amorphous SiOₓ with x = 1.75 (modelled as Si40O70), reaction Si-Si + H2O → Si-OH + H-Si of one molecule with one Si-Si bond, at one 2.35 Å bond picked for a low product and as typical, with the attacked Si bonded to 3 O and 1 Si, and the leaving Si to 3 O and 1 Si at angles of 102°, 103° and 132° to the bond by rev-vdW-DF2 on r2SCAN+rVV10 geometries (remark: not checked against measurements; the glass is a bond-switching model) → energy of the molecule beside the bond before it reacts (relative to the free gas and the empty glass) -0.53 eV
gas-phase reaction InMe2(nPr) → InHMe2 + propene by transition-state theory on ωB97M(2)//PBE0-D3(BJ) (remark: not checked against measurements) → log10 of the high-pressure rate constant in s⁻¹ (200 °C) -3.6, log10 of the high-pressure rate constant in s⁻¹ (300 °C) -0.7, log10 of the high-pressure rate constant in s⁻¹ (400 °C) 1.3
neutral Ar atom interacting with a neutral Mo atom in vacuum, lowest electronic state found, relative to the separate atoms by scalar-relativistic Hartree-Fock (remark: not checked against measurements) → interaction energy (0.6 Å apart) 806.1 eV, interaction energy (0.7 Å apart) 498.8 eV, interaction energy (0.8 Å apart) 315.7 eV, interaction energy (0.9 Å apart) 200.3 eV, interaction energy (1 Å apart) 130.3 eV, interaction energy (1.1 Å apart) 87.66 eV
ZrO2 in the polar orthorhombic Pca2_1 structure with Gd replacing 6.25% and Ce replacing 3.12% of the cations, charge-balanced by vacancies on 1.56% of the O sites, stress-free, one quasi-random Zr29Gd2CeO63 cell, single domain, axis 1 the long one and 3 along the polarization as counted from fluorite by HSE06 hybrid DFT (remark: not checked against measurements) → piezoelectric constant d33 -1.4 pm/V, piezoelectric constant d31 -3.2 pm/V, piezoelectric constant d32 -2.7 pm/V, piezoelectric constant d15 -3.0 pm/V, piezoelectric constant d24 8.4 pm/V, piezoelectric constant d33,f of a clamped film (along c) -3.17 pm/V
neutral Na atom interacting with a neutral Pt atom in vacuum, lowest electronic state found, spin-unrestricted by scalar-relativistic r2SCAN → net number of unpaired spins (0.6 Å apart) 1, net number of unpaired spins (0.7 Å apart) 5, net number of unpaired spins (0.9 Å apart) 1, net number of unpaired spins (1 Å apart) 1, net number of unpaired spins (1.1 Å apart) 1, net number of unpaired spins (1.2 Å apart) 1
HF-mediated B–O bond scission in the B2O3 model cluster B(OH)2-OB(OH)2 in water, 3 further explicit waters, etchant at 1 mol/L, associative path by ωB97M-V/C-PCM//B3LYP-D4 (remark: this method missed its lab check) → Gibbs energy of the reactant complex relative to the separated reactants (25 °C) 24.8 kJ/mol, Gibbs energy of the first transition state relative to the separated reactants (B-F forms and H transfer, 25 °C) 51.4 kJ/mol, Gibbs energy of the first intermediate relative to the separated reactants (adduct, 25 °C) 25.7 kJ/mol, Gibbs energy of the second intermediate relative to the separated reactants (adduct, 25 °C) 34.9 kJ/mol, Gibbs energy of the third transition state relative to the separated reactants (B-O breaks, 25 °C) 32.5 kJ/mol, Gibbs energy of the product complex relative to the separated reactants (25 °C) 14.9 kJ/mol
(Ga, Lu)-codoped w-AlN with Ga on 16.7% and Lu on 16.7% of cation sites, stress-free, one quasi-random Al32Ga8Lu8N48 cell by r2SCAN+rVV10 (remark: not checked against measurements) → lattice constant a 3.218 Å, lattice constant c 5.090 Å
dissociation of adsorbed CH2OH into adsorbed CHOH and H on the Al/Sc-terminated Al3Sc(111) surface by optB88-vdW//rev-vdW-DF2 (remark: not checked against measurements) → reaction energy (each species adsorbed separately) -0.13 eV
Ti2N [P42/mnm], interstitial Al by r2SCAN meta-GGA → magnetic moment of Al 0.0 μB, relaxation volume 12.9 Å³, shortest Al-Ti distance 2.32 Å, shortest Al-N distance 2.66 Å
gas-phase dissociative electron attachment e⁻ + RuMeCl2 → RuMeCl + Cl⁻ by B2GP-PLYP-D3(BJ)//ωB97X-D3(BJ) (remark: not checked against measurements; a ground state's spin is unsure) → thermochemical threshold energy at 0 K 0.13 eV
amorphous oxide with a metal composition of In:Ga:Zn = 1:3:2, O vacancy holding one H (charge 0; as H on metal; the missing O was bonded to 2 Ga and 1 Zn; nearest metals Ga at 1.9 Å, Zn at 1.9 Å, Ga at 2.5 Å, Ga at 3.2 Å and In at 3.4 Å) by HSE06 hybrid DFT (remark: not checked against measurements; a learned potential made the glass) → energy relative to the mean of the two neighbouring charge states (positive if this form is never stable) 1.04 eV
bare Mo(110), MoCl5 adsorbed on a full inhibitor layer of ethanethiol (bound by EtSH → C2H5S* + ½ H2; 5.9 per nm²), less one molecule per cell,, 1.54 nm² cell, gas at 10 Pa by transition-state theory on optB88-vdW//r2SCAN+rVV10 (remark: not checked against measurements; the inhibitors move aside, over an unknown barrier; with estimated vibrations) → log10 of the equilibrium fractional coverage by the intact molecule, ignoring reactions (400 °C) 0.0
neutral He atom interacting with a neutral Rb atom in vacuum, lowest electronic state found, head-on collision, by centre-of-mass energy by scalar-relativistic LDA (remark: not checked against measurements) → distance of closest approach (at 1000 eV) 0.2451 Å, distance of closest approach (at 3000 eV) 0.1395 Å
Al in place of one Rh atom 4.3 Å below the Al/Rh-terminated RhAl(110) surface by rev-vdW-DF2 (remark: run without spin, though it may be magnetic) → height of Al above the clean surface's top atoms -4.23 Å, displacement of Al from the lattice site 0.11 Å, distance from Al to the nearest Al 2.67 Å, distance from Al to the nearest Rh 2.80 Å, Bader charge of Al 0.85 e, largest displacement of a host atom 0.15 Å
neutral Nb atom interacting with a neutral La atom in vacuum, lowest electronic state found, positive if the La end is positive by scalar-relativistic r2SCAN → dipole moment (1.4 Å apart) 1.13 D, dipole moment (1.5 Å apart) 1.13 D, dipole moment (1.6 Å apart) 1.12 D, dipole moment (1.8 Å apart) 1.43 D, dipole moment (2 Å apart) 2.11 D, dipole moment (2.2 Å apart) 3.78 D
CH3C(N)NC(CH2)CHO* + O* → CH3C(N)NC(CH2)CO* + OH* step on the (111) surface of Cu by harmonic transition-state theory on RPBE//rev-vdW-DF2 → log10 of the forward rate constant in s⁻¹ (200 °C, per site at unit coverages) 5.1, log10 of the forward rate constant in s⁻¹ (300 °C, per site at unit coverages) 6.6, log10 of the forward rate constant in s⁻¹ (400 °C, per site at unit coverages) 7.6, log10 of the backward rate constant in s⁻¹ (300 °C, per site at unit coverages) 4.8
amorphous phase of InGaZnO4 (3 K/ps quench), hydroxyl's O at interstitial H (charge +1) by r2SCAN with half a core hole (remark: such values missed their lab check; a learned potential made the glass; most sites include a lasting rearrangement of the glass) → shift of the centroid of the O K-edge absorption (relative to the same atom without the defect, mean over 15 sites) 1.42 eV, shift of the centroid of the O K-edge absorption (relative to the same atom without the defect, lowest of 15 sites) 0.99 eV, shift of the centroid of the O K-edge absorption (relative to the same atom without the defect, highest of 15 sites) 1.90 eV, scatter (1σ) of the shift of the centroid of the O K-edge absorption (over 15 sites) 0.25 eV
amorphous In-Zn oxide (In:Zn = 1:3), O atom (bonded to 3 In and 1 Zn; 3.44 Å from the defect) at an O vacancy holding one H (charge -1; as H on metal; the missing O was bonded to 3 In and 1 Zn; nearest metals In at 1.7 Å, Zn at 2.0 Å, Zn at 2.2 Å, Zn at 2.7 Å and Zn at 3.0 Å) by r2SCAN meta-GGA (remark: such values missed their lab check; a learned potential made the glass; it may ionize in a larger cell; metals trap two of the electrons, and in HSE06 such forms are almost never as stable as charge +1) → quadrupole coupling C_Q of ¹⁷O -1.86 MHz, field-gradient asymmetry η 0.28
gas-phase dissociative ionization e⁻ + ZrF4(NCMe) → ZrF3(NCMe)⁺ + F + 2 e⁻, NCMe: acetonitrile by B2GP-PLYP-D3(BJ)//ωB97X-D3(BJ) (remark: not checked against measurements) → thermochemical threshold energy at 0 K 12.29 eV
Pd2Al3 [P-3m1], aluminum-on-palladium antisite defect by LAK + defect scattering theory (remark: not checked against measurements) → residual resistivity in the dilute limit (averaged over directions) 8.10 μΩ cm per at.%
intermediate formed when NbCl5 undergoes gas-phase ligand exchange with AlH(CH3)2 to yield NbHCl4 and Al(CH3)2Cl, singlet, with both the old and the new bonds by ωB97X-D3(BJ) → entropy at 298 K and 1 bar relative to the separated reactants -163.4 J/(mol K), Nb-Al distance (additional bond between the two reactants) 3.13 Å, Nb-Al Mayer bond order (additional bond between the two reactants) 0.19, total Hirshfeld charge on the first reactant's atoms 0.04 e
elementary step COOH* + * → CO2* + H* on NbSi2(10-12) with Si termination by r2SCAN+rVV10//rev-vdW-DF2 (remark: the same calculation in rev-vdW-DF2 missed its lab check) → activation barrier from the adsorbed reactant 0.86 eV
the aqueous cleavage of the Si-O bond of Si(OH)2-O in the ring Si(OH)2O(SiH2O) (a cluster model of strained SiO2) by OH⁻, 3 further explicit waters, etchant at 1 mol/L, associative path by ωB97M-V/C-PCM//B3LYP-D4 (remark: this method missed its lab check; the change with temperature is unreliable) → log10 of the Eyring rate per bond in s⁻¹ (80 °C, 1 mol/L of etchant) 5.9
amorphous In-Ga oxide (In:Ga = 3:1), Ga atom (bonded to 5 O; 3.22 Å from the defect) at an O vacancy (charge 0; the missing O was bonded to 1 In and 2 Ga; nearest metals Ga at 2.0 Å, In at 2.0 Å, Ga at 2.7 Å, Ga at 3.2 Å and In at 3.5 Å) by LAK on r2SCAN geometries (remark: such values missed their lab check; a learned potential made the glass) → quadrupole coupling C_Q of ⁷¹Ga 11.5 MHz